Simulation summary

exchange reaction Mo(CH<sub>2</sub>CHCH<sub>2</sub>)<sub>4</sub>(g) + AlH<sub>3</sub>(g) → MoH(CH<sub>2</sub>CHCH<sub>2</sub>)<sub>3</sub>(g) + AlH<sub>2</sub>(CH<sub>2</sub>CHCH<sub>2</sub>)(g) by PW6B95-D3(BJ)//ωB97X-D3(BJ) (remark: not checked against measurements) => ΔH<sub>r</sub>(T = 298 K) 25.0 kJ mol⁻¹
reaction of TaHCl<sub>4</sub> with H<sub>2</sub> to form TaH<sub>2</sub>Cl<sub>3</sub> and HCl in the gas phase by PW6B95-D3(BJ)//ωB97X-D3(BJ) (remark: the same calculation in ωB97M-V missed its lab check on transition metals' reaction enthalpies) => ΔH<sub>r</sub>(T = 298 K) 137.3 kJ mol⁻¹
exchange reaction Mo(CH<sub>2</sub>CHCH<sub>2</sub>)<sub>4</sub>(g) + SiH<sub>2</sub>Cl<sub>2</sub>(g) → Mo(CH<sub>2</sub>CHCH<sub>2</sub>)<sub>3</sub>Cl(g) + SiH<sub>2</sub>ClCH<sub>2</sub>CHCH<sub>2</sub>(g) by PBE0-D3(BJ)//ωB97X-D3(BJ) (remark: not checked against measurements) => ΔH<sub>r</sub>(T = 298 K) 19.0 kJ mol⁻¹
reaction of Zr(CH<sub>3</sub>O)Cl<sub>3</sub> with CH<sub>3</sub>OH to form Zr(CH<sub>3</sub>O)<sub>2</sub>Cl<sub>2</sub> and HCl in the gas phase by ωB97M-V//ωB97X-D3(BJ) (remark: this method missed its lab check on transition metals' reaction enthalpies) => ΔH<sub>r</sub>(T = 298 K) 7.0 kJ mol⁻¹, Δ<sub>r</sub>G(100 °C, 1 bar) 10.9 kJ mol⁻¹, Δ<sub>r</sub>G(200 °C, 1 bar) 12.6 kJ mol⁻¹, Δ<sub>r</sub>G(300 °C, 1 bar) 14.3 kJ mol⁻¹, Δ<sub>r</sub>G(400 °C, 1 bar) 16.0 kJ mol⁻¹
exchange reaction AlH<sub>2</sub>Cl(g) + BH<sub>3</sub>(g) → AlH<sub>3</sub>(g) + BH<sub>2</sub>Cl(g) by CCSD(T)//ωB97X-D3(BJ) (remark: not checked against measurements) => ΔH<sub>r</sub>(T = 298 K) 66.4 kJ mol⁻¹
gas-phase oxidative addition Ru(Me-amd)2(CO) + CH3CH2I → Ru(Me-amd)2(C2H5)I(CO), Me-amd: N,N'-dimethylacetamidinate by PBE0-D3(BJ)//ωB97X-D3(BJ) (remark: the same calculation in ωB97M-V missed its lab check on transition metals' reaction enthalpies; the path may end in a higher isomer of the product) => ΔH<sub>r</sub>(T = 298 K) -49.8 kJ mol⁻¹
the gas-phase protolysis PtCl2(CO)2 + HBr → PtBrCl(CO)2 + HCl by CCSD(T)//ωB97X-D3(BJ) (remark: the same calculation in ωB97M-V missed its lab check on transition metals' reaction enthalpies) => ΔH<sub>r</sub>(T = 298 K) -23.1 kJ mol⁻¹
reaction of SiF<sub>4</sub> with CH<sub>3</sub>CH<sub>2</sub>OH to form SiF<sub>3</sub>OCH<sub>2</sub>CH<sub>3</sub> and HF in the gas phase by r2SCAN-D4//ωB97X-D3(BJ) => ΔH<sub>r</sub>(T = 298 K) 27.8 kJ mol⁻¹
exchange reaction TaH<sub>2</sub>F<sub>3</sub>(g) + AlH<sub>3</sub>(g) → TaH<sub>3</sub>F<sub>2</sub>(g) + AlH<sub>2</sub>F(g) by r2SCAN-D4//ωB97X-D3(BJ) (remark: not checked against measurements) => ΔH<sub>r</sub>(T = 298 K) -9.1 kJ mol⁻¹
reaction of In(CH<sub>3</sub>O)<sub>2</sub>(CH<sub>3</sub>) with CH<sub>3</sub>OH to form In(CH<sub>3</sub>O)<sub>3</sub> and CH<sub>4</sub> in the gas phase by CCSD(T)//ωB97X-D3(BJ) => ΔH<sub>r</sub>(T = 298 K) -25.9 kJ mol⁻¹
exchange reaction WH<sub>2</sub>F<sub>4</sub>(g) + SiH<sub>4</sub>(g) → WH<sub>3</sub>F<sub>3</sub>(g) + SiH<sub>3</sub>F(g) by PBE0-D3(BJ)//ωB97X-D3(BJ) (remark: not checked against measurements) => ΔH<sub>r</sub>(T = 298 K) -33.1 kJ mol⁻¹
exchange reaction Zr(CH<sub>3</sub>)<sub>2</sub>Cl<sub>2</sub>(g) + Al(CH<sub>3</sub>)<sub>3</sub>(g) → Zr(CH<sub>3</sub>)<sub>3</sub>Cl(g) + Al(CH<sub>3</sub>)<sub>2</sub>Cl(g) by ωB97M-V//ωB97X-D3(BJ) (remark: not checked against measurements) => ΔH<sub>r</sub>(T = 298 K) 35.3 kJ mol⁻¹, Δ<sub>r</sub>G(100 °C, 1 bar) 30.7 kJ mol⁻¹, Δ<sub>r</sub>G(200 °C, 1 bar) 29.3 kJ mol⁻¹, Δ<sub>r</sub>G(300 °C, 1 bar) 27.8 kJ mol⁻¹, Δ<sub>r</sub>G(400 °C, 1 bar) 26.3 kJ mol⁻¹
oxidative addition of CH<sub>3</sub>OH to Ir(hfac)(CO)<sub>2</sub> in the gas phase, giving IrH(CH<sub>3</sub>O)(hfac)(CO)<sub>2</sub>, hfac: hexafluoroacetylacetonate by r2SCAN-D4//ωB97X-D3(BJ) (remark: the same calculation in ωB97M-V missed its lab check on transition metals' reaction enthalpies) => ΔH<sub>r</sub>(T = 298 K) 10.8 kJ mol⁻¹
the gas-phase reaction MoO2(acac)2 + SiH(NH2)3 → MoH(O)(OSi(NH2)3)(acac)2, second reactant: a molecular model of a hydride on nitride; surface modeled: silicon nitride; acac: acetylacetonate by r2SCAN-D4//ωB97X-D3(BJ) (remark: not checked against measurements; a species has a lower, rearranged form) => ΔH<sub>r</sub>(T = 298 K) -35.9 kJ mol⁻¹
reaction of MoF<sub>6</sub> with CH<sub>3</sub>CH<sub>2</sub>OH to form Mo(CH<sub>3</sub>CH<sub>2</sub>O)F<sub>5</sub> and HF in the gas phase by PW6B95-D3(BJ)//ωB97X-D3(BJ) (remark: the same calculation in ωB97M-V missed its lab check on transition metals' reaction enthalpies) => ΔH<sub>r</sub>(T = 298 K) -43.0 kJ mol⁻¹
gas-phase reaction Ir(Me-amd)(CO)<sub>2</sub> + O → Ir(CH<sub>3</sub>NC(CH<sub>3</sub>)NCH<sub>2</sub>)(CO)<sub>2</sub> + OH, Me-amd: N,N'-dimethylacetamidinate by PW6B95-D3(BJ)//ωB97X-D3(BJ) (remark: the same calculation in ωB97M-V missed its lab check on transition metals' reaction enthalpies) => ΔH<sub>r</sub>(T = 298 K) -66.0 kJ mol⁻¹
PtCl2(CO)2 + GeH4 → PtHCl(CO)2 + GeH3Cl (gas-phase ligand exchange) by PBE0-D3(BJ)//ωB97X-D3(BJ) (remark: not checked against measurements) => ΔH<sub>r</sub>(T = 298 K) -41.1 kJ mol⁻¹
reaction of RhF<sub>6</sub> with CH<sub>3</sub>SH to form Rh(CH<sub>3</sub>S)F<sub>5</sub> and HF in the gas phase by PBE0-D3(BJ)//ωB97X-D3(BJ) (remark: the same calculation in ωB97M-V missed its lab check on transition metals' reaction enthalpies; spin-contaminated; a ground state's spin is unsure; a species has a lower, rearranged form) => ΔH<sub>r</sub>(T = 298 K) -215.6 kJ mol⁻¹
the gas-phase ligand exchange RuCl4 + SiH(CH3)3 → RuHCl3 + SiCl(CH3)3 by CCSD(T)//ωB97X-D3(BJ) (remark: not checked against measurements; a ground state's spin is unsure) => ΔH<sub>r</sub>(T = 298 K) -104.4 kJ mol⁻¹
exchange reaction Sc(C<sub>2</sub>H<sub>5</sub>)<sub>2</sub>Br(g) + Zn(C<sub>2</sub>H<sub>5</sub>)<sub>2</sub>(g) → Sc(C<sub>2</sub>H<sub>5</sub>)<sub>3</sub>(g) + Zn(C<sub>2</sub>H<sub>5</sub>)Br(g) by CCSD(T)//ωB97X-D3(BJ) (remark: not checked against measurements) => ΔH<sub>r</sub>(T = 298 K) 72.9 kJ mol⁻¹
RuCl4 + AlH(CH3)2 → RuHCl3 + Al(CH3)2Cl (gas-phase ligand exchange) by PW6B95-D3(BJ)//ωB97X-D3(BJ) (remark: not checked against measurements; a ground state's spin is unsure) => ΔH<sub>r</sub>(T = 298 K) -149.1 kJ mol⁻¹
reaction of SnCl<sub>4</sub> with H<sub>2</sub>O<sub>2</sub> to form Sn(OOH)Cl<sub>3</sub> and HCl in the gas phase by PBE0-D3(BJ)//ωB97X-D3(BJ) => ΔH<sub>r</sub>(T = 298 K) 61.7 kJ mol⁻¹
gas-phase abstraction reaction of O atoms with Zn(CH<sub>3</sub>)<sub>2</sub> to give Zn(CH<sub>2</sub>)(CH<sub>3</sub>) and OH by PBE0-D3(BJ)//ωB97X-D3(BJ) => ΔH<sub>r</sub>(T = 298 K) -15.1 kJ mol⁻¹
exchange reaction RuO(CH<sub>3</sub>)<sub>2</sub>F<sub>2</sub>(g) + Al(CH<sub>3</sub>)<sub>3</sub>(g) → RuO(CH<sub>3</sub>)<sub>3</sub>F(g) + Al(CH<sub>3</sub>)<sub>2</sub>F(g) by CCSD(T)//ωB97X-D3(BJ) (remark: not checked against measurements) => ΔH<sub>r</sub>(T = 298 K) -175.7 kJ mol⁻¹
gas-phase silylation reaction Ti(CH<sub>3</sub>)Cl<sub>3</sub> + SiHCl<sub>3</sub> → Ti(SiCl<sub>3</sub>)Cl<sub>3</sub> + CH<sub>4</sub> by PBE0-D3(BJ)//ωB97X-D3(BJ) (remark: not checked against measurements) => ΔH<sub>r</sub>(T = 298 K) -9.7 kJ mol⁻¹
exchange reaction Mo(CH<sub>3</sub>)<sub>3</sub>F<sub>3</sub>(g) + Al(CH<sub>3</sub>)<sub>3</sub>(g) → Mo(CH<sub>3</sub>)<sub>4</sub>F<sub>2</sub>(g) + Al(CH<sub>3</sub>)<sub>2</sub>F(g) by PW6B95-D3(BJ)//ωB97X-D3(BJ) (remark: not checked against measurements) => ΔH<sub>r</sub>(T = 298 K) -80.4 kJ mol⁻¹
gas-phase ligand exchange Ni(acac)2 + Al(CH3)2Cl → Ni(acac)Cl + Al(acac)(CH3)2, acac: acetylacetonate by ωB97M-V//ωB97X-D3(BJ) (remark: not checked against measurements; a ground state's spin is unsure) => ΔH<sub>r</sub>(T = 298 K) -65.4 kJ mol⁻¹, Δ<sub>r</sub>G(100 °C, 1 bar) -63.8 kJ mol⁻¹, Δ<sub>r</sub>G(200 °C, 1 bar) -63.8 kJ mol⁻¹, Δ<sub>r</sub>G(300 °C, 1 bar) -63.8 kJ mol⁻¹, Δ<sub>r</sub>G(400 °C, 1 bar) -63.8 kJ mol⁻¹
the gas-phase ligand exchange WH(O)Cl3 + BH3 → WH2(O)Cl2 + BH2Cl by PW6B95-D3(BJ)//ωB97X-D3(BJ) (remark: not checked against measurements) => ΔH<sub>r</sub>(T = 298 K) -26.6 kJ mol⁻¹
exchange reaction In(C<sub>2</sub>H<sub>5</sub>)(CH<sub>3</sub>)<sub>2</sub>(g) + Zn(C<sub>2</sub>H<sub>5</sub>)<sub>2</sub>(g) → In(C<sub>2</sub>H<sub>5</sub>)<sub>2</sub>(CH<sub>3</sub>)(g) + Zn(C<sub>2</sub>H<sub>5</sub>)(CH<sub>3</sub>)(g) by r2SCAN-D4//ωB97X-D3(BJ) (remark: not checked against measurements) => ΔH<sub>r</sub>(T = 298 K) -4.5 kJ mol⁻¹
gas-phase abstraction Ru(C2H5)Cp(CO)2 + O → Ru(CH3CH)Cp(CO)2 + OH by r2SCAN-D4//ωB97X-D3(BJ) (remark: the same calculation in ωB97M-V missed its lab check on transition metals' reaction enthalpies) => ΔH<sub>r</sub>(T = 298 K) -52.5 kJ mol⁻¹
gas-phase reaction of Mo(CH<sub>2</sub>CHCHCH<sub>2</sub>)<sub>2</sub> with NH<sub>3</sub> giving the oxidative-addition product MoH(CH<sub>2</sub>CHCHCH<sub>2</sub>)<sub>2</sub>(NH<sub>2</sub>) by ωB97M-V//ωB97X-D3(BJ) (remark: this method missed its lab check on transition metals' reaction enthalpies) => ΔH<sub>r</sub>(T = 298 K) -92.6 kJ mol⁻¹, Δ<sub>r</sub>G(100 °C, 1 bar) -26.2 kJ mol⁻¹, Δ<sub>r</sub>G(200 °C, 1 bar) -8.5 kJ mol⁻¹, Δ<sub>r</sub>G(300 °C, 1 bar) 9.1 kJ mol⁻¹, Δ<sub>r</sub>G(400 °C, 1 bar) 26.4 kJ mol⁻¹
reaction of MoH<sub>2</sub>(O)Cl<sub>2</sub> with H<sub>2</sub> to form MoH<sub>3</sub>(O)Cl and HCl in the gas phase by PBE0-D3(BJ)//ωB97X-D3(BJ) (remark: the same calculation in ωB97M-V missed its lab check on transition metals' reaction enthalpies) => ΔH<sub>r</sub>(T = 298 K) 77.1 kJ mol⁻¹